First-principles data

1. PdCl2 (P-3m1): r2SCAN+rVV10 net moment 0.0 μB/atom
2. KBaCo4P4 (Cmmm): DFT (r2SCAN) (remark: the magnetic order is undecided) net moment 0.1 μB/atom
3. Mn2TeO6 (P-31c): DFT (r2SCAN) net moment 0.0 μB/atom
4. AgGaSi2P4 (I-4): HSEsol net moment 0.0 μB/atom
5. Ti(SeO3)2 (P2_1): r2SCAN+rVV10 net moment 0.0 μB/atom
6. strontianite (SrCO3): DFT (r2SCAN) net moment 0.0 μB/atom
7. AuGaSn (P4/nmm): DFT (r2SCAN) net moment 0.0 μB/atom
8. Ba2Rh4GaSn (P-3m1): r2SCAN+rVV10 net moment 0.0 μB/atom